Formula	System	Functional	Remark	Result
a-SiO2 (4.1 OH/nm²)	band of the rock of CH3 bonded to Si (mixed with the antisymmetric Si-C stretch of CH3 bonded to Si; the 2nd highest in wavenumber of 3 such; 2 modes per cell) at the reacting site after the step O-H* + SiMe3(OEt) → O-SiMe3* + EtOH, 1.5 nm² supercell	r2SCAN+rVV10	not checked against measurements; one small patch, and a learned potential made the glass; the product may have lower forms	IR intensity per cell with the field normal to the surface 10 km/mol
otherwise hydrogen-saturated 2×1 silicon (001) surface	band of the Ge-H stretch of GeH2 bonded to two Si (the lower in wavenumber of 2 such; one mode per cell) at the reacting site before the step Cl* + H* → HCl(g) (with both atoms from the first of two neighbouring top atoms that aren't dimerised (SiH-Cl and GeH-H); each site atom also has an outer H), 2.4 nm² supercell	DFT-PBEsol	not checked against measurements; rough, from few k-points	total in-plane IR intensity per cell (both components added) 230 km/mol